DFT results

Compound; Space group; System; Method; Remark; Result
rutile titania; -; substitutional technetium on the titanium site (Tc_Ti), q = -1, S = 1, near-D2h (mmm) point group; DD-PBE0 on HSE06 geometries; -; "net spin on all the O atoms 0.34 electrons; net spin on all the Tc atoms 1.63 electrons; net spin on all the Ti atoms 0.03 electrons"
SiH2Cl2* → SiHCl2* + H* on Ni/Si-terminated NiSi(111) with 1.9 Cp/nm² preadsorbed; -; periodic surface cell of 1.54 square nanometres; harmonic transition-state theory on RPBE//rev-vdW-DF2; "an adsorbed state may be short-lived; getting through the layer probably has a higher barrier; no saddle, as the path falls straight to the products; the reactant is unbound in this method, so this means little"; "log10 of the forward rate constant in s⁻¹ (200 °C) 11.1; log10 of the forward rate constant in s⁻¹ (300 °C) 11.1; log10 of the forward rate constant in s⁻¹ (400 °C) 11.1"
a-In-Ga-O (cation ratio In:Ga = 3:1); -; "O atom (bonded to 3 In; 3.91 Å from the defect) at interstitial H (charge -1; as H on metal; nearest metals In at 1.9 Å, In at 2.0 Å, Ga at 2.7 Å, In at 3.2 Å and In at 3.2 Å)"; LAK on r²SCAN geometries; "such values missed their lab check; a learned potential made the glass; usually not the lowest form at this charge; includes a lasting rearrangement of the glass"; quadrupole coupling C_Q of ¹⁷O 3.57 MHz
rutile GeO2; P42/mnm; As on Ge's site next to a vacancy of Ge, charge -2, spin 1/2, about C1 symmetry, nucleus: O with 3 Ge at 1.87 to 1.91 Å, 2.67 Å from the atom with the most spin; r²SCAN on HSE06 geometries; -; "quadrupole coupling eQVzz/h of ¹⁷O 7.33 MHz; net spin on the atom (in its Voronoi cell) 0.021 electrons"
amorphous 4:1:1 indium-gallium-zinc oxide; -; "O atom (bonded to 3 In and 1 Ga; 2.87 Å from the defect) at an O vacancy with one H 4.1 Å away (charge -1; as H on metal; the missing O was bonded to 3 In and 1 Ga; the metals nearest to the vacant site are In at 1.6 Å, In at 1.7 Å, In at 2.5 Å, In at 3.3 Å and In at 3.4 Å)"; DFT (r2SCAN); "not checked against measurements; a learned potential made the glass; it may ionize in a larger cell; metals trap two of the electrons, and in HSE06 such forms are almost never as stable as charge +1; without the cell's charged background, about 0.2 eV higher per unit of positive charge; with the core hole its sign may differ"; "initial-state O 1s binding-energy shift (relative to its element's mean in the defect-free film) 0.70 eV; initial-state O 1s binding-energy shift (relative to the same atom without the defect) -0.06 eV"
a single Sn adatom on Pt(111); -; -; transition-state theory on PBEsol with r²SCAN+rVV10's prefactor; the same calculation in r2SCAN+rVV10 missed its lab check on barriers; "rate per path of hopping in the easiest direction (25 °C) 1.8e+09 s⁻¹; rate per path of hopping in the easiest direction (100 °C) 7.2e+09 s⁻¹; rate per path of hopping in the easiest direction (250 °C) 3.5e+10 s⁻¹; rate per path of hopping in the easiest direction (400 °C) 8.4e+10 s⁻¹"
the transition state of the gas-phase protolysis MoH2(EtCp)2 + HCl → MoH(EtCp)2Cl + H2; -; singlet path; ωB97X-D3(BJ); -; "Mo-H distance (breaking bond) 2.35 Å; Mo-H Mayer bond order (breaking bond) 0.20; H-Cl distance (breaking bond) 2.18 Å; H-Cl Mayer bond order (breaking bond) 0.08; Mo-Cl distance (forming bond) 3.17 Å; Mo-Cl Mayer bond order (forming bond) 0.37"
bromellite (beryllia); -; substitutional boron on the beryllium site (B_Be), charge -3, atom: O with 1 B at 1.38 Å and 2 Be at 1.53 to 1.57 Å, 1.4 Å from the defect; HSE06 ΔSCF on r²SCAN geometries; such values missed their lab check; core-level O 1s binding-energy shift (relative to the perfect crystal) -2.75 eV
reaction Rh(EtCp)(cod)* → Rh(cyclo[CCH2CH2CHCHCH2CH2CH])(EtCp)* + H* on Rh(211) precovered with 7.9 NH per nm²; -; 1.78 nm² cell, cod: 1,5-cyclooctadiene; optB88-vdW//rev-vdW-DF2; the same calculation in rev-vdW-DF2 missed its lab check on clean surfaces' barriers; activation barrier from the adsorbed reactant 0.69 eV
GeSe in the amorphous state; -; reaction Ge-Se + HCl → Ge-Cl + H-Se of one molecule with one Ge-Se bond, a 2.43 Å bond chosen as representative, in a 104° Ge–Se–Ge bridge, with 2 Se and 1 Ge on the attacked Ge and 2 Ge on the leaving Se; rev-vdW-DF2 on r²SCAN+rVV10 geometries; "the same calculation in r2SCAN+rVV10 missed its lab check on reaction energies; a learned potential made the glass; the attacked bond doesn't fully break"; reaction energy (from the free gas and the empty glass, negative if favourable) 0.53 eV
clean (0001) surface of β-Si3N4; -; "surface Si atom (bonded to 3 N, and to C of the adsorbate; 0.2 Å below the adsorbate-free surface's top heavy atom) beside reacted dicobalt hexacarbonyl tert-butylacetylene (split into C12H9Co2O6 (on N and Si) and H (on N)), surface concentration Γ = 0.67 nm⁻²"; r²SCAN+rVV10; "the surface is metastable, as it has a lower form; other products may be lower"; "shortest bond length Si-N 1.73 Å; longest bond length Si-N 1.79 Å; bond length Si-C (to the adsorbate) 1.78 Å"
Ni(PF3)4* on Al/Ni-terminated NiAl(110) precovered with 11.0 H*/nm²; -; periodic surface cell of 1.64 square nanometres; rev-vdW-DF2; -; "net Bader charge on the adsorbate -0.09 e; work function change on adsorption -0.02 eV; highest harmonic wavenumber of the adsorbate 896 cm-1"
bond-breaking step MoBr4* → MoBr3* + bromine adatom on molybdenum (110) with a preadsorbed CO density of 10.7 nm⁻²; -; periodic surface cell of 1.12 square nanometres; r²SCAN+rVV10//rev-vdW-DF2; "the same calculation in rev-vdW-DF2 missed its lab check on clean surfaces' barriers; any barrier to entering the layer is left out"; energy of the transition state relative to the gas-phase reactant -1.38 eV
Ru(0001), with a quarter layer of O in hcp hollows (2×2); -; "band of the antisymmetric C-H stretch of CH3 bonded to N (the lower in wavenumber of 2 such; 2 modes per cell) at the reacting site after the step SiMe3(NMe2) → SiMe3* + NMe2*, 1.0 nm² cell"; r²SCAN+rVV10; "not checked against measurements; the product may have lower forms"; infrared intensity (per cell, field normal to the surface) 1.2 km/mol
hydroxylated monoclinic HfO2(-111), with 2.3 terminal OH and 2.3 bridging OH per nm²; -; "surface Hf atom (bonded to 5 O, and to Cl of the adsorbate; 1.6 Å below the adsorbate-free surface's top heavy atom) beside intact adsorbed WCl6, coverage 0.76 per nm²"; HSE06 ΔSCF on r²SCAN+rVV10 geometries; "its lab check passed, but had no case like this; at best metastable, as a reacted form is lower; a bond of the surface opens; less sure for a transition metal in a compound"; core-level Hf 4f7/2 binding-energy shift (relative to the substrate's own line) 0.20 eV
Si-terminated ZrSi2(021) with subsurface interstitial F; -; axes c < a < b, the most weakly bound atom of an adsorbed layer of 4.9 F atoms/nm² (3 per cell), with the others left on the surface, most stable site 2.58 to 5.16 Å deep; RPBE on rescaled rev-vdW-DF2 geometries; the same calculation in rev-vdW-DF2 missed its lab check on pure metals; energy relative to F on the surface 2.98 eV